{"formula": "diamond cubic Si", "case": "B-Pt pair (B_Si–Pt_Si), charge 0, spin 1/2, about C3v symmetry, nucleus: Si with 4 Si at 2.35 to 2.38 Å, 7.83 Å from the atom with the most spin, mean of 3 alike", "xc": "PBEsol on HSE06 geometries", "remark": "the isotropic part lacks core polarization", "isotropic ²⁹Si hyperfine coupling a [MHz]": -4.89, "axial ²⁹Si hyperfine coupling b (A∥ = a + 2b) [MHz]": -1.30}
{"formula": "α-quartz SiO₂", "sg": "P3₂21", "case": "C-Mg pair (C_O–Mg_Si), charge 0, spin 1, about C1 symmetry, nucleus: Si with 3 O at 1.62 Å and 1 C at 1.84 Å, 1.84 Å from the atom with the most spin", "xc": "r²SCAN on HSE06 geometries", "remark": "the ground state is unsure; the isotropic part lacks core polarization", "isotropic ²⁹Si hyperfine coupling a [MHz]": -12.0, "axial ²⁹Si hyperfine coupling b (A∥ = a + 2b) [MHz]": -3.38}
{"formula": "4H-SiC", "case": "Ti-vacancy pair (Ti_Si–Va_C), 4H polytype, charge -1, spin 1/2, on the hexagonal site of C and the quasi-cubic site of Si, about Cs symmetry, nucleus: Si with 3 C at 1.89 to 1.92 Å, 2.75 Å from the atom with the most spin, mean of 2 alike", "xc": "hybrid DFT (HSE06)", "remark": "the isotropic part lacks core polarization", "isotropic ²⁹Si hyperfine coupling a [MHz]": -150, "axial ²⁹Si hyperfine coupling b (A∥ = a + 2b) [MHz]": -19.5}
{"formula": "beta-Si₃N₄", "sg": "P6₃/m", "case": "Al-O pair (Al_Si–Oᵢ), charge 0, spin 1/2, about C1 symmetry, nucleus: Si with 4 N at 1.71 to 1.81 Å, 2.67 Å from the atom with the most spin", "xc": "r²SCAN on HSE06 geometries", "remark": "the isotropic part lacks core polarization", "isotropic ²⁹Si hyperfine coupling a [MHz]": -23.8, "axial ²⁹Si hyperfine coupling b (A∥ = a + 2b) [MHz]": -2.63}